DFT results

Within HSE06+D3(BJ), Pt1 S4 Se2 Zr2 (C2/m, monoclinic) is found to have a volume of 20.9 Å³/atom. I2 Li1 Rb1 (Cmcm, orthorhombic) was studied in B3PW91, where its volume equals 41.7 Å³/atom.